optB86b-vdW gives USn [P63/mmc] a density of states within about 0.2 eV of the Fermi level of 2.491 states/eV per atom, a mean Fermi velocity of 1.513 10⁵ m/s, a spin polarisation near the Fermi level of 43.14 %, a largest spin moment on one atom of 2.569 μB and an energy relative to the P4/mmm structure of 373.2 meV/atom.
AM05 predicts that CoPt5 [C2/m, No. 12] (under an applied pressure of 16 GPa) has a density of states within about 0.2 eV of the Fermi level of 1.317 states/eV per atom, a spin polarisation near the Fermi level of -20.57 % and a largest spin moment on one atom of 1.955 μB.
rev-vdW-DF2 predicts that GeSb2S4 [R-3m] has a density of states within about 0.2 eV of the Fermi level of 0.386 states/eV per atom and an energy relative to the I-4m2 structure of 125.5 meV/atom.
TASK gives Sn2NbPbO6 [P4mm, No. 99] (with the lattice vectors of Sn2TiPbO6) a density of states within about 0.2 eV of the Fermi level of 0.150 states/eV per atom.
hybrid DFT (HSE06) gives LuFeGe2 [Cmcm] a density of states within about 0.2 eV of the Fermi level of 0.561 states/eV per atom.
WC+SOC gives Ti3Ga [I4/mmm, No. 139] ((001) plane strained biaxially by +3%) a density of states within about 0.2 eV of the Fermi level of 1.053 states/eV per atom and a mean Fermi velocity of 2.250 10⁵ m/s.
MS1 predicts that alpha-WB [I41/amd] (+1% biaxial strain in the (110) plane, other dimensions held) has a density of states within about 0.2 eV of the Fermi level of 0.301 states/eV per atom.
MN15-L predicts that Hf3SSeTe4 [P3m1] (at 6 GPa) has a density of states within about 0.2 eV of the Fermi level of 0.230 states/eV per atom.
SCAN gives Ta3Ag2 [I4/mmm, No. 139] a density of states within about 0.2 eV of the Fermi level of 0.585 states/eV per atom.
r²SCAN+SOC gives BaZnSb2 [P4/nmm, No. 129] ((001) plane strained biaxially by +2.4%) (remark: doubtful) a density of states within about 0.2 eV of the Fermi level of 0.146 states/eV per atom.
TM predicts that Ti2IrRhCo2Al2 [P-4m2, No. 115] has a density of states within about 0.2 eV of the Fermi level of 0.337 states/eV per atom, a spin polarisation near the Fermi level of 99.67 % and a largest spin moment on one atom of 1.071 μB.
r²SCAN-L gives NbMo2S3Se3 [P3m1, No. 156] (+0.5% uniaxial deformation along [1-100]) a density of states within about 0.2 eV of the Fermi level of 0.324 states/eV per atom.
DFT-PBEsol predicts that LaRuPbSi [P2_1/m, No. 11] (+2% uniaxial deformation along [010]) has a density of states within about 0.2 eV of the Fermi level of 0.413 states/eV per atom, an energy relative to the unstrained cell of 3.193 meV/atom and a uniaxial stress, positive in tension of 2.436 GPa.
DFT (r2SCAN) gives ε-Ag3Sn (biaxially strained by +2% in the (100) plane, cell otherwise fixed) a density of states within about 0.2 eV of the Fermi level of 0.285 states/eV per atom, an energy relative to the unstrained cell of 8.520 meV/atom and a mean in-plane stress, positive in tension of 3.342 GPa.
DFT (r2SCAN) predicts that Zr3TiAs4 [P3m1, No. 156] has a density of states within about 0.2 eV of the Fermi level of 0.359 states/eV per atom.
DFT (LDA) gives VMnAl2 [P4/mmm, No. 123] a density of states within about 0.2 eV of the Fermi level of 0.666 states/eV per atom, a spin polarisation near the Fermi level of -14.13 %, a shear modulus (Hill average) of 79.66 GPa, a Young's modulus (Hill average) of 205.0 GPa, an elastic constant C11 of 317.8 GPa and an elastic constant C12 of 58.55 GPa.